At the r2SCAN on r2SCAN+rVV10 geometries level, a surface Ti atom (bonded to 5 O, and to N of the adsorbate; 1.0 Å below the adsorbate-free surface's top heavy atom) beside the adsorbed product of the step NH3 → NH2* + H* (NH3 dissociates at a bond to H) on bare rutile TiO2(110) (coverage 0.87 per nm²) (remark: the product may have lower forms) shows a net Bader charge of the titanium atom in the ground state of 2.29 e.
At the r2SCAN on r2SCAN+rVV10 geometries level, a surface Ti atom (bonded to 5 N, and to Cl of the adsorbate; 0.1 Å above the adsorbate-free surface's top heavy atom) beside the adsorbed product of the step TaCl5 → TaCl4* + Cl* on clean (100) surface of TiN (areal coverage of 0.86 per square nanometer) (remark: the product may have lower forms) shows a net Bader charge of the titanium atom in the ground state of 1.94 e and a Ti Bader charge (core-hole state, incl. hole charge) of 1.56 e.